Simulation summary

When Cs2 O2 Rb1 Rh1 [Pnnm, No. 58] is calculated with r2SCAN+rVV10, the electron density of states mass is 20 m_e, the effective density of conduction states at 300 K is 2.3e+21 per cm³, the distance to the next conduction band of its spin is 0.00 eV, the hole mass is 3.0 m_e, the hole density of states mass is 6.0 m_e and the effective density of valence states at 300 K is 3.7e+20 per cm³.
When BaSnS2 [Pnma] is calculated with r2SCAN+rVV10, the electron density of states mass is 1.5 m_e, the effective density of conduction states at 300 K is 4.6e+19 per cm³, the distance to the next conduction band is 0.00 eV, the hole mass is 0.86 m_e, the hole density of states mass is 0.97 m_e and the effective density of valence states at 300 K is 2.4e+19 per cm³.
When C11H11AgN2O3S [P-1] is calculated with r2SCAN+rVV10, the electron density of states mass is 3.8 m_e, the effective density of conduction states at 300 K is 1.8e+20 per cm³, the distance to the next conduction band is 0.50 eV, the hole mass is 2.8 m_e, the hole density of states mass is 2.8 m_e and the effective density of valence states at 300 K is 1.1e+20 per cm³.
We ran r2SCAN+U+rVV10 on Cl8 Mn1 Rb1 Zn2 [P-1, No. 2] and found that its electron density of states mass is 3.1 m_e, its effective density of conduction states at 300 K is 1.4e+20 per cm³, its distance to the next conduction band of its spin is 4.74 eV, its distance to the conduction bottom of the other spin is 2.75 eV, its hole mass is 3.3 m_e and its hole density of states mass is 2.8 m_e.
We ran r2SCAN+rVV10 on Na3 Se6 U1 Y2 [C2/m, No. 12] and found that its electron density of states mass is 0.73 m_e, its effective density of conduction states at 300 K is 1.6e+19 per cm³, its distance to the next conduction band of its spin is 0.41 eV, its distance to the conduction bottom of the other spin is 0.18 eV, its hole mass is 16 m_e and its hole density of states mass is 9.3 m_e.
We ran r2SCAN+U on Ca5MnO6 [C2/m] and found that its electron density of states mass is 1.5 m_e, its effective density of conduction states at 300 K is 4.5e+19 per cm³, its distance to the next conduction band of its spin is 0.16 eV, its hole mass is 11 m_e, its hole density of states mass is 14 m_e and its effective density of valence states at 300 K is 1.3e+21 per cm³.
We ran DFT-r2SCAN on Ba4 Ca1 O15 Zr5 [Cmmm, No. 65] and found that its electron density of states mass is 1.4 m_e, its effective density of conduction states at 300 K is 4.3e+19 per cm³, its distance to the next conduction band is 0.00 eV, its hole mass is 2.6 m_e, its hole density of states mass is 4.4 m_e and its effective density of valence states at 300 K is 2.3e+20 per cm³.
When Bi6 Cr1 O12 [R-3, No. 148] is calculated with DFT-r2SCAN, the electron density of states mass is 3.5 m_e, the effective density of conduction states at 300 K is 1.6e+20 per cm³, the distance to the next conduction band is 0.07 eV, the hole mass is 1.0 m_e, the hole density of states mass is 2.2 m_e and the effective density of valence states at 300 K is 8.2e+19 per cm³.
When Be2 Cs1 H5 [P4132, No. 213] is calculated with DFT-r2SCAN, the electron density of states mass is 6.4 m_e, the effective density of conduction states at 300 K is 4.1e+20 per cm³, the distance to the next conduction band is 0.00 eV, the hole mass is 3.3 m_e, the hole density of states mass is 7.5 m_e and the effective density of valence states at 300 K is 5.1e+20 per cm³.
When Br6 Ca1 Cr1 Cs2 [C2/m, No. 12] is calculated with r2SCAN+U+rVV10, the electron density of states mass is 7.1 m_e, the effective density of conduction states at 300 K is 4.7e+20 per cm³, the distance to the next conduction band of its spin is 1.88 eV, the hole mass is 6.0 m_e, the hole density of states mass is 5.7 m_e and the effective density of valence states at 300 K is 3.4e+20 per cm³.
When Al1 Mn1 S7 Sm3 [P63, No. 173] is calculated with DFT-r2SCAN, the electron density of states mass is 3.7 m_e, the effective density of conduction states at 300 K is 1.8e+20 per cm³, the distance to the next conduction band of its spin is 0.01 eV, the hole mass is 2.4 m_e, the hole density of states mass is 4.0 m_e and the effective density of valence states at 300 K is 2e+20 per cm³.
We ran r2SCAN+rVV10 on Cu1 Eu1 Lu1 Te3 [Cmcm, No. 63] and found that its electron density of states mass is 0.65 m_e, its effective density of conduction states at 300 K is 1.3e+19 per cm³, its distance to the next conduction band of its spin is 0.30 eV, its distance to the conduction bottom of the other spin is 0.05 eV, its hole mass is 15 m_e and its hole density of states mass is 6.4 m_e.